Simulation summary

crystal	space group	case	theory	result	experiment
MgPbSSe	C2/m	-	hybrid DFT (HSE06)	lattice constant a 13.68 Å; lattice constant b 4.008 Å; lattice constant c 6.908 Å; density 6.089 g/cm³; mean distance to the nearest neighbour 2.758 Å; β of the conventional cell 99.33 °	-
rhombohedral Sn2SeTe	No. 166	-	DFT (r2SCAN)	lattice constant a 4.384 Å; lattice constant c 42.80 Å; density 6.209 g/cm³; mean distance to the nearest neighbour 3.079 Å	-
orthorhombic GaAl2P3	No. 44	-	DFT (r2SCAN)	lattice constant a 3.866 Å; lattice constant b 11.60 Å; lattice constant c 5.463 Å; density 2.937 g/cm³; mean distance to the nearest neighbour 2.366 Å; shortest distance from Al to its first shell of neighbours 2.366 Å	-
Bi2Ti4O11	C2/m	+2% biaxial strain in the (001) plane	hybrid DFT (HSE06)	lattice constant a 15.01 Å; lattice constant b 3.835 Å; lattice constant c 10.19 Å; density 6.188 g/cm³; mean distance to the nearest neighbour 1.942 Å; shortest distance from Bi to its first shell of neighbours 2.119 Å	unstrained Bi2Ti4O11 (C2/c): density = 6.1 g/cm³ (single crystal, pycnometric)
hexagonal Sc3PtZn3Si2	No. 189	-	DFT (r2SCAN)	lattice constant a 6.571 Å; lattice constant c 4.045 Å; density 6.392 g/cm³; mean distance to the nearest neighbour 2.602 Å	-
rhombohedral In3AlP2As2	No. 160	-	DFT (r2SCAN)	lattice constant a 4.170 Å; lattice constant c 40.91 Å; density 4.717 g/cm³; mean distance to the nearest neighbour 2.523 Å	-
monoclinic Hg3In3As2PSe3	No. 8	under biaxial strain of +3% in the (010) plane	DFT (r2SCAN)	lattice constant a 7.678 Å; lattice constant b 12.61 Å; lattice constant c 7.742 Å; density 6.403 g/cm³; mean distance to the nearest neighbour 2.605 Å; shortest distance from P to its first shell of neighbours 2.516 Å	-
cubic HfAuCuZn	No. 216	-	DFT (r2SCAN)	lattice constant a 6.350 Å; density 13.08 g/cm³; mean distance to the nearest neighbour 2.750 Å	-
double half-Heusler Ti2Ni2InSb	-	-	hybrid DFT (HSE06)	lattice constant a 5.879 Å; lattice constant c 11.78 Å; density 7.337 g/cm³; mean distance to the nearest neighbour 2.532 Å; mean distance from Sb to its 4 nearest neighbours 2.511 Å	-
CdAs2	I4122	-	DFT (r2SCAN)	lattice constant a 8.051 Å; lattice constant c 4.712 Å; density 5.704 g/cm³; mean distance to the nearest neighbour 2.537 Å; mean distance from As to its 4 nearest neighbours 2.584 Å	a = 7.95, c = 4.67 Å (powder, X-ray diffraction), density = 5.8 g/cm³ (tetragonal)
monoclinic Si6CGe5	No. 5	-	DFT (r2SCAN)	lattice constant a 11.89 Å; lattice constant b 5.333 Å; lattice constant c 7.562 Å; density 3.965 g/cm³; mean distance to the nearest neighbour 2.194 Å; β of the conventional cell 108.2 °	-
monoclinic AuGeAs2	No. 12	under biaxial strain of -0.75% in the (010) plane	DFT-PBEsol	lattice constant a 11.13 Å; lattice constant b 3.720 Å; lattice constant c 3.970 Å; density 8.981 g/cm³; mean distance to the nearest neighbour 2.554 Å; shortest distance from Ge to its first shell of neighbours 2.720 Å	-
Sr2ZnTe2F2	P-4m2	-	hybrid DFT (HSE06)	lattice constant a 4.237 Å; lattice constant c 9.440 Å; density 5.229 g/cm³; mean distance to the nearest neighbour 2.581 Å	-
trigonal GaAl5SbAs5	No. 156	under biaxial strain of -3% in the (0001) plane	hybrid DFT (HSE06)	lattice constant a 3.942 Å; lattice constant c 20.37 Å; density 4.246 g/cm³; mean distance to the nearest neighbour 2.443 Å; shortest distance from Ga to its first shell of neighbours 2.435 Å; longest distance from Ga to its first shell of neighbours 2.460 Å	-
post-perovskite CaSnO3	-	ε_[100] = -2%, uniaxial	DFT (r2SCAN)	lattice constant a 3.062 Å; lattice constant b 10.40 Å; lattice constant c 7.545 Å; density 5.715 g/cm³; mean distance to the nearest neighbour 2.119 Å; shortest distance from Sn to its first shell of neighbours 2.053 Å	unstrained CaSnO3 (perovskite type, Pnma): density = 5.572 g/cm³ (X-ray cell volume)
cubic RhSbSe	No. 198	under 10 GPa	hybrid DFT (HSE06)	lattice constant a 6.047 Å; density 9.120 g/cm³; mean distance to the nearest neighbour 2.500 Å; mean distance from the Sb site to its 4 nearest neighbours 2.554 Å	RhSbSe (pyrite type, P213) at ambient pressure: a = 6.176 Å (298 K, ordered), density = 8.56 g/cm³ (298 K, ordered, X-ray density)